Computed values

Task: estimate the DFT-r2SCAN result for Y10Si6B in P-31m.
Answer: ΔEf -0.7 eV/atom

Task: estimate the DFT-r2SCAN result for Ti3NiAl2O in Fd-3m.
Answer: 2p orbital population per O atom (occupied states) 4.9 and barycentre of the filled part of the O 2p band referenced to the Fermi energy -7.44 eV

Q: What does DFT-r2SCAN give for NaCaBe2(BO3)2F in Cc?
A: The 2p orbital population per B atom (occupied states) is 1.1, the VBM-referenced center of mass of the occupied B 2p partial DOS is -4.07 eV, the 2p orbital population per O atom (occupied states) is 5.0, the VBM-referenced center of mass of the occupied O 2p partial DOS is -2.40 eV, the 2p orbital population per F atom (occupied states) is 5.6 and the VBM-referenced center of mass of the occupied F 2p partial DOS is -4.27 eV.

Task: estimate the DFT-r2SCAN result for GaSn3 in Cmcm.
Answer: 4s orbital population per Ga atom (occupied states) 1.3, barycentre of the filled part of the Ga 4s band referenced to the Fermi energy -5.61 eV, 4p orbital population per Ga atom (occupied states) 1.9, barycentre of the filled part of the Ga 4p band referenced to the Fermi energy -4.19 eV, 5s orbital population per Sn atom (occupied states) 1.6 and barycentre of the filled part of the Sn 5s band referenced to the Fermi energy -6.61 eV